Computed values

According to RPBE, the Mo₂Ta(100) surface in #69 (6.3 Å film) has an electronic density of states near the Fermi level (within about 0.2 eV) of 1.307 states/eV per atom.

According to r2SCAN, the NiTiS₂(010) surface in #44 (16.9 Å film) (remark: doubtful: it includes the strain energy of another functional's geometry) has an E_surf of 1.5 J m-2.

At the PBEsol level, NiMg₃C₄ in #71 shows a cell volume per atom of 11 Å³ per atom.

At the r2SCAN level, Sr₂SeS in #123 shows a mass per unit volume of 4.055 g/cm^3, an average distance from each atom to its closest neighbor of 3.083 Å, a mean bond length at the Se site for 6-fold coordination of 3.083 Å and a mean bond length at the S site for 6-fold coordination of 3.083 Å.

According to PBE, the (100) surface of Te8S in C2 (3.7 Å film) has a VBM depth below vacuum of 4.7 eV.

At the r2SCAN+SOC level, the Zr₃C₂N(10-10) surface in #182 (4.9 Å film) shows a work function φ of 3.2 eV.

At the r2SCAN level, the (100) surface of La2Ni2Ga3Al in Cmmm (8.5 Å film) shows a work function φ of 3.8 eV.

According to PBEsol, the (001) surface of NiO in Fm-3m (10.2 Å film) (remark: not the ground state; doubtful) has a separation of the film's two opposite outermost atomic planes of 8.384 Å and a separation of the closest pair of atoms of 1.934 Å.